Calculated properties

| Crystal | Case | Method | Remark | Result |
|---|---|---|---|---|
| aluminum nitride AlN | S–Si defect pair (SN–SiAl), charge +1, spin 1/2, about Cs symmetry, nucleus: Si with 3 N at 1.77 to 1.78 Å and 1 S at 2.30 Å, part of the defect and with the most spin | PBEsol on HSE06 geometries | - | Voronoi spin population of the atom 0.348 electrons |
| polar orthorhombic (Pca21) HfO2 with Ti on 12.5% of the cation sites | (111) film at -2% biaxial strain, one quasi-random Hf28Ti4O64 cell, uniform polarization reversal with the polar and spacer layers swapping roles | LDA | the same calculation in r2SCAN+rVV10 missed its lab check; real films switch at far lower fields | intrinsic coercive field for forward switching, from the steepest slope of the energy path 14.6 MV/cm; backward intrinsic coercive field (maximum-slope estimate from the switching path) 12.7 MV/cm |